First-principles data

## Pt<sub>2</sub>AgIn (P4/mmm, #123)
MACE-MPA-0 (machine-learned potential) results
shear modulus (Hill average): 49.53 GPa
Young's modulus (Hill average): 133.6 GPa
elastic constant C11: 205.4 GPa
elastic constant C12: 116.4 GPa
elastic constant C13: 125.6 GPa
elastic constant C33: 176.7 GPa

## Na<sub>3</sub>BN<sub>2</sub> (P2<sub>1</sub>/c, #14), +0.8% biaxial strain parallel to (100)
rev-vdW-DF2 results
mean electron mass: 0.45 m_e

## Cd3HgSe2Te2 (Pmm2), -1% biaxial strain in the (001) plane
PBE+D3 results
energy relative to the unstrained cell: 0.486 meV/atom
mean in-plane stress, positive in tension: -0.323 GPa

## TiPbS<sub>2</sub>Se<sub>2</sub> (P3m1, #156), -0.75% biaxial strain parallel to (0001)
rev-vdW-DF2 results
lattice constant a: 3.654 Å
lattice constant c: 11.96 Å
density: 5.727 g/cm³
mean distance to the nearest neighbour: 2.609 Å
shortest distance from Ti to its first shell of neighbours: 2.456 Å
longest distance from Ti to its first shell of neighbours: 2.615 Å

## elpasolite Cs2LiYCl6 (Fm-3m), +2% uniaxial strain along [110], other dimensions held
PET-MAD-S 1.6 (machine-learned potential) results
energy relative to the unstrained cell: 1.330 meV/atom
uniaxial stress, positive in tension: 0.720 GPa

## rutile TaO2 (P42/mnm), at 6 GPa
PBEsol results
density of states within about 0.2 eV of the Fermi level: 0.392 states/eV per atom

## Pb<sub>2</sub>SbNbO<sub>6</sub> (Amm2, #38)
MACE-MPA-0 (machine-learned potential) results
lowest optical phonon at the zone centre (negative if imaginary): -43.67 cm⁻¹

## Bi<sub>3</sub>SbSeSTe<sub>4</sub>, 2D sheet
PBEsol results
remark: doubtful
ionization energy: 5.3 eV

## Cd<sub>2</sub>HgS<sub>2</sub>Se (P3m1, #156)
Stillinger-Weber (force field) results
bulk modulus: 61 GPa

## Mg4As2BrCl (#10)
PBE results
remark: doubtful: the cell's symmetry or starting geometry may have kept it from a lower structure
lattice constant a: 6.827 Å
lattice constant b: 4.049 Å
lattice constant c: 6.949 Å
density: 3.309 g/cm³
mean distance to the nearest neighbour: 2.726 Å
β of the conventional cell: 108.8 °

## ordered PbS<sub>0.75</sub>Se<sub>0.25</sub> (R-3m, #166)
WC results
remark: doubtful: it includes the strain energy of another functional's geometry
energy of formation: -0.6 eV/atom

## Ti<sub>3</sub>VO<sub>8</sub> (P-4m2, #115), under 5 GPa
PBE results
change in volume: -2.825 %

## CaMnCO5 (Cm)
PBE+U results
largest spin moment on one atom: 3.600 μB

## WTiO<sub>4</sub> (Pmn2<sub>1</sub>, #31)
r2SCAN results
lattice constant a: 2.855 Å
lattice constant b: 9.551 Å
lattice constant c: 4.778 Å
density: 7.537 g/cm³
mean distance to the nearest neighbour: 1.943 Å
shortest distance from O to its first shell of neighbours: 1.897 Å

## In<sub>3</sub>Cu<sub>5</sub>O<sub>4</sub> (Pm, #6), under 4 GPa
PBEsol results
volume: 14 Å³/atom

## Cd<sub>2</sub>Sb<sub>2</sub>Te<sub>5</sub> (P-3m1, #164)
PBE+D3(BJ) results
calculated band gap: 0.0 eV